Calculated properties

Calculations on Ag2 Cu3 Hg2 Pt1 (space group Pmmm) with GGA-PBEsol yield a near-Fermi-level density of states (DOS, window half-width ≈ 0.4 eV) of 0.302 states/eV per atom and a highest Γ-point phonon frequency of the simulation cell of 187.4 1/cm.

With EV93, we obtain for Ge3SiC2 (space group P1) a near-Fermi-level density of states (DOS, window half-width ≈ 0.4 eV) of 0.067 states/eV per atom.

Calculations on a neutral La-on-Al antisite (next to 12 Al, 1 La and 1 Rh) in Al11 La1 Rh1 (space group P-1) (26 atoms/cell) with r²SCAN+rVV10 yield a near-Fermi-level density of states (DOS, window half-width ≈ 0.4 eV) of 0.399 states/eV per atom.

With v2-sregTM, we obtain for an Al dopant on a Pt site (11-fold site) in beta-Pt2Si (x_Al = 8.33%) a near-Fermi-level density of states (DOS, window half-width ≈ 0.4 eV) of 0.212 states/eV per atom.